First-principles data

Compound  Space group  Case  Functional  Remark  Result  measured
Ba16TiOsW6O40  Cm  -  HSE06 hybrid DFT  -  formation energy -2.63 eV per atom  -
Bi2SeS2  P321  -  rev-vdW-DF2  -  formation energy -0.39 eV per atom  -
CsLa8Zn4Si3AsO9  P21/m  -  r2SCAN meta-GGA  -  bulk modulus 81 GPa  -
Cs₂Ba₂Zn₃P₄(011̄1) surface  P3̄m1, No. 164  -  r2SCAN meta-GGA  perhaps lowered by a distortion  surface energy 0.36 J/m²  -
CdBe2S3  Cmc21  -  r2SCAN+rVV10  -  bulk modulus 85 GPa  -
Ca₂HgGa(011) surface  Pmc2₁, No. 26  -  r2SCAN meta-GGA  on the second side of (011), with the saddle 0.04 eV below the gas  barrier to splitting gaseous NH3 in r2SCAN 0.00 eV  -
RhTl  Pm-3m  -  r2SCAN+rVV10  -  formation energy 0.06 eV per atom  -
Cs₄GeSiAs₄  I222, No. 23  gap: HSE06, wavelength: 589, thickness: 500  r2SCAN with independent particles and HSE06's gap  -  spread of the onset of absorption between polarisations 0.06 eV; absorption coefficient at 589 nm 0.90 per μm; limiting solar efficiency of a film 500 nm thick 14.8 %; electronic permittivity by independent particles 6.15  -
Cr3B4  Immm  (141) surface  r2SCAN meta-GGA  -  work function 4.50 eV  Cr3B4 (Immm): work function 3.14 eV (298 K)
In2SnO5  C2/c  -  the study of doping limits (r2SCAN, against HSE06's band edges)  -  n-type doping limit below the conduction-band bottom -1.05 eV; p-type doping limit above the valence-band top 2.29 eV  -
LiCu₄Mg₁₀In₅Te₂₀  I4̄, No. 82  -  derived from HSE06, and from the study of doping limits (r2SCAN+rVV10, against HSE06's band edges)  -  span between the two doping limits 0.73 eV  -
Zr₂SiSe  Cmcm, No. 63  -  r2SCAN meta-GGA  -  magnetic moment 0.00 μB per atom  -
Zn₄ReN₅  Cc, No. 9  -  HSE06 hybrid DFT  -  formation energy -0.03 eV per atom  -
calcium arsenate(101̄0) surface  R3̄c, No. 167  -  r2SCAN meta-GGA  perhaps lowered by a distortion  surface energy 1.03 J/m²  -
MnFeNi₄Rh₂  I4/mmm, No. 139  -  r2SCAN meta-GGA  -  density 9.53 g/cm³; energy above competing phases 30 meV/atom; cohesive energy 4.83 eV/atom; states at Fermi level 0.72 per eV per atom  -
Hg₂CdTeSe₂  Cmc2₁, No. 36  -  r2SCAN+rVV10  -  shear modulus 13 GPa; Young's modulus 35 GPa  -
Sc₇TiV₇O₂₈(CO₄)  Fmm2, No. 42  (010) face  r2SCAN meta-GGA  -  surface energy 0.66 J/m²  -
GeS  P31c  -  optB86b-vdW  -  formation energy -0.30 eV per atom  GeS (orthorhombic, Pnma): formation enthalpy -69 kJ/mol
magnesium tantalate  P3̄1m, No. 162  -  r2SCAN meta-GGA  -  magnetic moment 0.00 μB per atom  -
ThZnAsN  P4/nmm, No. 129  -  r2SCAN+rVV10  -  density 8.61 g/cm³; energy above competing phases -167 meV/atom; cohesive energy 5.32 eV/atom  -
CdZn₂O₃  Cmc2₁, No. 36  -  r2SCAN+rVV10  -  calculated band gap 0.63 eV  -
MgSeO₃·3H₂O  P2₁3, No. 198  -  DFT (PBEsol)  -  shear modulus 13 GPa; Young's modulus 33 GPa  -
WMoO₆  P2/m, No. 10  -  r2SCAN+U  -  density 5.67 g/cm³; energy above competing phases 18 meV/atom  -
YPtIn₂  Cmcm, No. 63  -  r2SCAN meta-GGA  -  volume 22.0 Å³ per atom  -